r²SCAN+rVV10 gives the neutral oxygen vacancy in TaPdBaRbO₆ in F-43m, No. 216 a change of the net moment by a vacancy of 0.00 μB.
HSE06 gives a neutral O vacancy in delafossite AgScO2 in R-3m a change of the net moment by a vacancy of 0.00 μB.
r²SCAN+rVV10 gives a neutral O vacancy in Sr2YBiO6 in P21/c a change of the net moment by a vacancy of 0.00 μB.
r2SCAN gives the neutral selenium vacancy in PdCsSe in P2₁/c, No. 14 a change of the net moment by a vacancy of 1.94 μB.